Calculated properties

Calculations on La2CoAgC [P4/mmm] with r²SCAN yield a compression modulus of 85 GPa. Calculations on monoclinic CrS$_{5}$SeTa$_{2}$ [Cm, #8] with r2SCAN+rVV10 yield a compression modulus of 46 GPa. Calculations on LaY2S3 [Immm] with r²SCAN yield a compression modulus of 94 GPa. With r²SCAN, we obtain for monoclinic ordered Ba$_{0.2}$Sr$_{0.8}$O [C2/m, #12] a compression modulus of 88 GPa. With r²SCAN, we obtain for TmAu [Cmcm] a compression modulus of 98 GPa. With r²SCAN, we obtain for orthorhombic vanadium chromium silicide (VCr$_{2}$Si$_{6}$) [C222, #21] a compression modulus of 203 GPa. With r²SCAN, we obtain for orthorhombic MgGa$_{4}$ intermetallic [Imma, #74] a compression modulus of 58 GPa. Calculations on Hf2Rh3Pt3 [Pmmm] with r²SCAN yield a compression modulus of 249 GPa. Calculations on YNbIr2Sb2 [Pmn21] with r²SCAN yield a compression modulus of 142 GPa. Calculations on rhombohedral Mg$_{2}$Co$_{3}$Cu intermetallic [R$\bar{3}$m, #166] with r²SCAN yield a compression modulus of 111 GPa. Calculations on Ba(C2H2O4)(C2O4)·2H2O [C2/c] with r2SCAN+rVV10 yield a compression modulus of 34 GPa. With r²SCAN, we obtain for cubic PdCu$_{7}$ intermetallic [Fm$\bar{3}$m, #225] a compression modulus of 166 GPa. Calculations on LiCu(SO4)F [C2/c] with r²SCAN yield a compression modulus of 62 GPa. Calculations on tetragonal Sc$_{2}$PtAg intermetallic [P4/mmm, #123] with r²SCAN yield a compression modulus of 112 GPa. Calculations on CsS4SiTb [P212121] with r2SCAN+rVV10 yield a compression modulus of 28 GPa. Calculations on cubic zirconium zinc oxide (Zr$_{3}$Zn$_{3}$O) [Fd$\bar{3}$m, #227] with r²SCAN yield a compression modulus of 134 GPa. Calculations on orthorhombic iron cobalt phosphide (FeCoP$_{2}$) [Pmn2$_{1}$, #31] with r²SCAN yield a compression modulus of 217 GPa. With r²SCAN, we obtain for Ca2GaScSe5 [Cmc21] a compression modulus of 47 GPa. With r2SCAN+rVV10, we obtain for Sr4Sb2O [P21/m] a compression modulus of 30 GPa. Calculations on Nb2Mo3 [P4/mmm] with r²SCAN yield a compression modulus of 234 GPa. With r²SCAN, we obtain for tetragonal La$_{12}$Y$_{3}$In intermetallic [P4/mmm, #123] a compression modulus of 28 GPa. With r2SCAN+U, we obtain for HfV2MoO6 [R3] a compression modulus of 194 GPa. With r²SCAN, we obtain for cubic SrZn$_{13}$ intermetallic [Fm$\bar{3}$c, #226] a compression modulus of 85 GPa. With r²SCAN, we obtain for monoclinic Co$_{2}$Ni$_{4}$Pd$_{3}$ intermetallic [C2/m, #12] a compression modulus of 199 GPa.